Calculated properties

ωB97M-V//r²SCAN+rVV10 run on amorphous SiO2 with 4.1 OH per nm², bis(N,N'-diisopropylacetamidinato)manganese adsorbed, 1.45 nm² cell (remark: not checked against measurements; one patch of a glass that a learned potential made; the slab has a lower form) finished: E_ads of the molecule (negative = bound) = -1.85 eV
rev-vdW-DF2//r²SCAN+rVV10 run on clean W(110), tetrakis(dimethylamido)hafnium adsorbed on a full inhibitor layer of (tert-butyl)(dimethylamino)dimethylsilane (bound by SiMe2(tBu)(NMe2) → SiC8H20N* + ½ H2; 2.0 per nm²), slab cell with a surface area of 1.48 nm² (remark: not checked against measurements) finished: E_ads of the molecule (negative = bound) = -0.63 eV
ωB97M-V//r²SCAN+rVV10 run on a-HfO2 with a surface OH coverage of 6.7 per nm², tetrakis(dimethylamido)hafnium adsorbed on a full inhibitor layer of acetic acid (bound by AcOH + OH* → C2H3O2* + H2O; 6.7 per nm²), less one molecule per cell,, slab cell with a surface area of 1.19 nm² (remark: not checked against measurements; one patch of a glass that a learned potential made) finished: E_ads of the molecule (negative = bound) = -1.39 eV
rev-vdW-DF2//r²SCAN+rVV10 run on clean (100)-oriented TiN surface, H2 adsorbed on a full inhibitor layer of acetic acid (bound by AcOH → C2H3O2* + ½ H2; 5.6 per nm²), slab cell with a surface area of 1.78 nm² (remark: r2SCAN+rVV10 missed its lab check on layers' densities and losses) finished: E_ads of the molecule (negative = bound) = -0.10 eV